DFT results

crystal, system, method, remark, result
bare MgO(100), "surface Mg atom (bonded to 5 O, and to O of the adsorbate; level with the adsorbate-free surface's top heavy atom; one of 2 alike) beside intact adsorbed CoCp(CO)2, coverage 0.71 per nm²", PBEsol ΔSCF on r2SCAN+rVV10 geometries, "its lab check passed, but had no case like this", magnesium 2p3/2 core-electron binding energy shift (ΔCEBE) from the same level in the substrate 0.63 eV
"clean (010) face of orthorhombic NiSi (Pnma, shortest axis b)", "Mg atom (bonded to 5 C, and to 2 Ni and Si of the surface) of adsorbed MgCp2 (with a ligand detached from its metal), at a coverage of 0.89/nm²", RPBE ΔSCF on r2SCAN+rVV10 geometries, "not checked against measurements; the thin slab distorts; the surface is metastable, as it has a lower form; partly dissociated, with a bond stretched by over 18%; at best metastable, as a reacted form is lower", "core-level Mg 2p3/2 binding-energy shift (relative to Mg bonded to 10 C in gaseous MgCp2, after adding the adsorbate-free surface's work function) -1.55 eV"